First-principles data

compound & space group & system & method & remark & result \\
\hline
MnNi2 & I4/mmm & (110) slab, 5.6 Å film & DFT (PBE) & - & average nearest-neighbour interatomic distance 2.460 angstrom; distance between the top and bottom atomic planes of the slab 4.123 angstrom; shortest interatomic distance d_min 2.428 angstrom \\
vacancy-ordered double perovskite Cs2PbCl6 & Fm-3m & (110) surface, 7.6 Å film & DFT (PBE) & - & average nearest-neighbour interatomic distance 2.797 angstrom; distance between the top and bottom atomic planes of the slab 7.191 angstrom; shortest interatomic distance d_min 2.539 angstrom \\
orthorhombic CoTe2 & Pnnm & (001) surface, 3.9 Å film & DFT (PBE) & - & average nearest-neighbour interatomic distance 2.403 angstrom; distance between the top and bottom atomic planes of the slab 2.223 angstrom; shortest interatomic distance d_min 2.403 angstrom \\
rock salt ZrC & Fm-3m & (001) slab, 7.0 Å film & DFT (PBEsol) & - & average nearest-neighbour interatomic distance 2.279 angstrom; distance between the top and bottom atomic planes of the slab 4.621 angstrom; shortest interatomic distance d_min 2.247 angstrom \\
NiCuO4 & Imma & (110) surface, 6.0 Å film & DFT (PBEsol) & - & average nearest-neighbour interatomic distance 1.813 angstrom; distance between the top and bottom atomic planes of the slab 4.603 angstrom; shortest interatomic distance d_min 1.770 angstrom \\
Cs2MgCdBr6 & P-3m1 & (10-10) surface, 13.1 Å film & r2SCAN meta-GGA & - & average nearest-neighbour interatomic distance 2.901 angstrom; distance between the top and bottom atomic planes of the slab 11.05 angstrom; shortest interatomic distance d_min 2.667 angstrom \\
Na3AlGeSe & Ima2 & (010) surface, 6.9 Å film & DFT (PBEsol) & - & average nearest-neighbour interatomic distance 2.775 angstrom; distance between the top and bottom atomic planes of the slab 5.201 angstrom; shortest interatomic distance d_min 2.550 angstrom \\
CdSnS2 & R3m & two-dimensional (2D) nanosheet, 1 layer & r2SCAN+D3(BJ) & - & average nearest-neighbour interatomic distance 2.540 angstrom; thickness d from the bottommost to the topmost atom 4.861 angstrom; lattice parameter a 4.073 angstrom \\
Mn & Fm-3m & (111) slab, 14.2 Å film & DFT (PBE) & doubtful & average nearest-neighbour interatomic distance 2.415 angstrom; distance between the top and bottom atomic planes of the slab 11.98 angstrom; shortest interatomic distance d_min 2.378 angstrom \\
ZnPb & Pm-3m & (110) surface, 12.9 Å film & DFT (PBE) & - & average nearest-neighbour interatomic distance 3.105 angstrom; distance between the top and bottom atomic planes of the slab 10.15 angstrom; shortest interatomic distance d_min 3.072 angstrom \\
MgZn2O3 & Cmc21 & (100) surface, 9.7 Å film & DFT (PBEsol) & - & average nearest-neighbour interatomic distance 1.925 angstrom; distance between the top and bottom atomic planes of the slab 8.096 angstrom; shortest interatomic distance d_min 1.862 angstrom \\
PdPtTa4S4Se8 & - & sheet & DFT (PBE) & - & average nearest-neighbour interatomic distance 2.488 angstrom; thickness d from the bottommost to the topmost atom 3.788 angstrom; lattice parameter a 6.710 angstrom; cell parameter along the b axis 9.541 angstrom; mean nearest-neighbour (NN) distance of palladium for a coordination number of 4 2.448 angstrom; mean nearest-neighbour (NN) distance of platinum for a coordination number of 4 2.445 angstrom \\
WGeSi & I4mm & (100) slab, 4.9 Å film & DFT (PBEsol) & - & average nearest-neighbour interatomic distance 2.512 angstrom; distance between the top and bottom atomic planes of the slab 3.556 angstrom; shortest interatomic distance d_min 2.419 angstrom \\
CdInAlO4 & R3m & (11-20) slab, 6.7 Å film & DFT (PBE) & - & average nearest-neighbour interatomic distance 1.979 angstrom; distance between the top and bottom atomic planes of the slab 5.758 angstrom; shortest interatomic distance d_min 1.788 angstrom \\
LaSi & Cmcm & (100) surface, 9.2 Å film & DFT (PBE) & - & average nearest-neighbour interatomic distance 2.757 angstrom; distance between the top and bottom atomic planes of the slab 6.899 angstrom; shortest interatomic distance d_min 2.388 angstrom \\
Li2AgPb & - & (110) thin film, about 9 Å thick, with Sb for the outermost Pb & DFT (PBEsol) & - & average nearest-neighbour interatomic distance 2.737 angstrom; thickness d from the bottommost to the topmost atom 7.130 angstrom; distance from a substituted site to the nearest host atom in the film 2.745 angstrom \\
Ge2CO2 & I-4m2 & two-dimensional (2D) nanosheet, 2 layers & r2SCAN+D3(BJ) & - & average nearest-neighbour interatomic distance 1.830 angstrom; thickness d from the bottommost to the topmost atom 10.22 angstrom; average interlayer spacing 6.098 angstrom \\
Mn2V2O7 & C2/m & (010) surface, 8.5 Å film & DFT-LDA & - & average nearest-neighbour interatomic distance 1.757 angstrom; distance between the top and bottom atomic planes of the slab 7.274 angstrom; shortest interatomic distance d_min 1.689 angstrom \\
InAlAsSb & P3m1 & (11-20) slab, 8.6 Å film & DFT (PBEsol) & - & average nearest-neighbour interatomic distance 2.541 angstrom; distance between the top and bottom atomic planes of the slab 7.146 angstrom; shortest interatomic distance d_min 2.416 angstrom \\
Pb5Se3Te2 & C2/m & (100) slab, 19.4 Å film & DFT (PBE) & - & average nearest-neighbour interatomic distance 3.019 angstrom; distance between the top and bottom atomic planes of the slab 18.36 angstrom; shortest interatomic distance d_min 2.817 angstrom \\
VOCl & Pmmn & two-dimensional (2D) nanosheet, 1 layer & rev-vdW-DF2 & - & average nearest-neighbour interatomic distance 2.083 angstrom; thickness d from the bottommost to the topmost atom 5.169 angstrom; lattice parameter a 3.321 angstrom; cell parameter along the b axis 3.746 angstrom \\
Ru2GeSi & P21 & (100) surface, 9.6 Å film & DFT (PBE) & - & average nearest-neighbour interatomic distance 2.450 angstrom; distance between the top and bottom atomic planes of the slab 8.158 angstrom; shortest interatomic distance d_min 2.392 angstrom \\
NiAs-type NiBi & P63/mmc & (11-20) slab, 8.2 Å film & DFT (PBEsol) & - & average nearest-neighbour interatomic distance 2.592 angstrom; distance between the top and bottom atomic planes of the slab 6.207 angstrom; shortest interatomic distance d_min 2.572 angstrom \\
Mg2SSe & P3m1 & (11-20) slab, 10.4 Å film & DFT (PBE) & - & average nearest-neighbour interatomic distance 2.453 angstrom; distance between the top and bottom atomic planes of the slab 8.811 angstrom; shortest interatomic distance d_min 2.367 angstrom \\
LiZn & Fd-3m & (001) surface, 8.9 Å film & DFT-LDA & - & average nearest-neighbour interatomic distance 2.531 angstrom; distance between the top and bottom atomic planes of the slab 7.967 angstrom; shortest interatomic distance d_min 2.465 angstrom \\
cubic BAs & - & (110) slab, 8.5 Å film & DFT (PBEsol) & - & average nearest-neighbour interatomic distance 2.033 angstrom; distance between the top and bottom atomic planes of the slab 7.113 angstrom; shortest interatomic distance d_min 2.002 angstrom \\
HfNbO4 & I-4m2 & (100) slab, 7.9 Å film & DFT (PBEsol) & - & average nearest-neighbour interatomic distance 1.949 angstrom; distance between the top and bottom atomic planes of the slab 6.701 angstrom; shortest interatomic distance d_min 1.857 angstrom \\
SrZnPF & - & (100) thin film, about 8 Å thick, with Cd for the outermost Zn & DFT (PBE) & - & average nearest-neighbour interatomic distance 2.430 angstrom; thickness d from the bottommost to the topmost atom 6.339 angstrom; distance from a substituted site to the nearest host atom in the film 2.471 angstrom \\
BiSbSTe2 & R3m & sheet, 1 layer & PBE+D3(BJ) & - & average nearest-neighbour interatomic distance 2.962 angstrom; thickness d from the bottommost to the topmost atom 6.969 angstrom; lattice parameter a 4.173 angstrom \\
SiO2 & I-4 & (110) slab, 18.8 Å film & DFT (PBE) & - & average nearest-neighbour interatomic distance 1.611 angstrom; distance between the top and bottom atomic planes of the slab 18.27 angstrom; shortest interatomic distance d_min 1.526 angstrom \\
Hf2Pd & - & (100) thin film, about 8 Å thick, with Au for the outermost Pd & DFT (PBEsol) & - & average nearest-neighbour interatomic distance 2.814 angstrom; thickness d from the bottommost to the topmost atom 6.369 angstrom; distance from a substituted site to the nearest host atom in the film 2.822 angstrom \\
Cd2MgSe3 & I-4m2 & (100) surface, 4.3 Å film & DFT (PBEsol) & - & average nearest-neighbour interatomic distance 2.538 angstrom; distance between the top and bottom atomic planes of the slab 2.630 angstrom; shortest interatomic distance d_min 2.505 angstrom \\